Computed values

Tl3Rb2CsBr6 (space group C2/m, No. 12); r2SCAN+rVV10; cesium electric field gradient (V_zz) -2.35 ×10²¹ V/m²; Cs-site field-gradient asymmetry parameter 0.16; magnitude of the Cs quadrupole coupling constant 0.195 MHz; highest-frequency Cs NQR line 0.042 MHz; rubidium electric field gradient (V_zz) -1.13 ×10²¹ V/m²; Rb-site field-gradient asymmetry parameter 0.10
AgNa4TeO6 (space group C2/c, No. 15); r2SCAN meta-GGA; hole effective mass at 12° from the normal to the ab plane 3.2 m_0; effective mass of holes at 12° to the a-axis 23 m_0
Ti3CTe (space group Cmcm, No. 63); r2SCAN meta-GGA; reflectivity at 450 nm 43 %; reflectivity at 550 nm 46 %; reflectivity at 633 nm 51 %; reflectivity at 650 nm 52 %
Fe4ZnF12 (space group C2/m, No. 12); r2SCAN+U; electron density-of-states effective mass 30 m_0; N_C (300 K) 4.2e+21 cm⁻³; energy of the next same-spin conduction band above the lowest conduction band 0.00 eV; hole DOS effective mass 28 m_0; effective density of states in the valence band at 300 K 3.8e+21 cm⁻³; splitting between the top valence band and the next same-spin band 0.00 eV
VNiZnO4 (space group Imma, No. 74); r2SCAN+U; Zn 3d orbital occupancy per atom 9.9; centroid of the occupied Zn 3d PDOS (E_VBM = 0) -5.35 eV; Ni 3d orbital occupancy per atom 8.2; centroid of the occupied Ni 3d PDOS (E_VBM = 0) -3.12 eV; V 3d orbital occupancy per atom 2.9; centroid of the occupied V 3d PDOS (E_VBM = 0) -3.42 eV
Sc3AsS (space group Pnma, No. 62); r2SCAN meta-GGA; shear elastic modulus 57.3 GPa; Young's modulus (Y) 141 GPa; transverse contraction ratio 0.23; ρ_calc 4.19 g cm⁻³; hydrostatic bulk modulus 87.8 GPa; universal anisotropy index A^U 0.33
CuAgYTe3 (space group P2_1/m, No. 11); r2SCAN+rVV10; N(E_F) with SOC 0.45 per eV per atom
C8H16CdCl4N6 (space group P-1); r2SCAN+rVV10; formation energy relative to the convex hull 243 meV atom⁻¹; cohesive energy 4.10 eV atom⁻¹; ρ_calc 2.13 g cm⁻³
TlRbSiSe3 (space group C2/m, No. 12); r2SCAN+rVV10; Bader volume averaged over Rb sites 28.7 Å³; Bader volume averaged over Tl sites 32.5 Å³; Bader volume averaged over Si sites 8.5 Å³; Bader volume averaged over Se sites 38.2 Å³
WRb2F8 (space group Imm2, No. 44); HSE06 hybrid DFT; calculated energy band gap 5.41 eV
BiFe2CmO6 (space group Pmc21); r2SCAN+U; avg. Bader charge (Bi) 1.96 e; avg. Bader charge (Fe) 1.89 e; ⟨q_Bader⟩(Cm) 2.13 e; avg. Bader charge (O) -1.31 e
CrMnFe (space group P-3m1); r2SCAN meta-GGA; Cr 3d projected DOS at the Fermi level (states/eV per Cr atom) 0.96; Mn 3d projected DOS at the Fermi level (states/eV per Mn atom) 0.71; Fe 3d projected DOS at the Fermi level (states/eV per Fe atom) 0.65
DyAuSn (space group P63mc); r2SCAN meta-GGA; Dy 5d orbital occupancy per atom 2.2; dysprosium 5d band centre (filled states only, Fermi level at zero) -3.19 eV; Au 5d orbital occupancy per atom 9.6; gold 5d band centre (filled states only, Fermi level at zero) -5.72 eV; Sn 5s orbital occupancy per atom 1.4; tin 5s band centre (filled states only, Fermi level at zero) -8.37 eV
W2Gd2O9 (space group Pbcn, No. 60); r2SCAN meta-GGA; electron m* (∥ c) 1.4 m_0; electron effective mass along the b axis 3.8 m_0; electron effective mass m_e* along the a direction 44 m_0
MnCr2Te4 (space group Fd-3m); r2SCAN+rVV10; N(E_F) with SOC 0.11 per eV per atom
AlAuSr (space group P6_3/mmc, No. 194); r2SCAN meta-GGA; strontium electric field gradient (V_zz) -2.95 ×10²¹ V/m²; Sr-site field-gradient asymmetry parameter 0.00; magnitude of the Sr quadrupole coupling constant 21.8 MHz; highest-frequency Sr NQR line 3.63 MHz; aluminum electric field gradient (V_zz) 3.65 ×10²¹ V/m²; Al-site field-gradient asymmetry parameter 0.00
BaLa3B4O12 (space group R32, No. 155); r2SCAN meta-GGA; barium electric field gradient (V_zz) -6.22 ×10²¹ V/m²; Ba-site field-gradient asymmetry parameter 0.00; magnitude of the Ba quadrupole coupling constant 35.5 MHz; highest-frequency Ba NQR line 17.7 MHz; lanthanum electric field gradient (V_zz) -9.75 ×10²¹ V/m²; La-site field-gradient asymmetry parameter 0.17
Be2SeS (space group I-42d); r2SCAN shifted to the HSE06 gap; direct absorption onset at α = 1 μm⁻¹ 5.13 eV; calculated absorption onset relative to the band gap 1.44 eV; direct absorption onset at α = 10 μm⁻¹ 6.14 eV; α_direct at λ = 589 nm 0.00 per μm; ideal solar cell efficiency for a 0.5 μm thick absorber with direct absorption only 0.0 %
1T-Gd2CCl2 (space group P-3m1, No. 164); r2SCAN+rVV10; magnetization M 0.00 Bohr magnetons per atom
Ti8Co2Bi (space group C2/m); r2SCAN meta-GGA; enthalpy of formation -0.16 eV atom⁻¹
Zr4CN (space group I4_1md, No. 109); r2SCAN meta-GGA; λ_dip (reflectance) 400 nm; dip reflectivity R_dip 37 %
C12H10BiI3N2 (space group P-1, No. 2); r2SCAN+rVV10; band gap pressure coefficient -111 meV/GPa; calculated bandgap volume deformation potential α_V 1.23 eV; calculated dE_g^dir/d ln V 1.13 eV; hydrostatic bulk modulus 11.1 GPa
BiCaO2F (space group P2_1/m, No. 11); r2SCAN meta-GGA; B/G 2.25; P-wave velocity V_P 3.69 km s⁻¹; shear sound velocity 1.95 km s⁻¹; mean acoustic wave velocity 2.18 km s⁻¹; θ_D 253 K; minimum lattice thermal conductivity κ_min 0.64 W/mK
VW2Mo (space group P4/mmm); r2SCAN meta-GGA; enthalpy of formation -0.08 eV atom⁻¹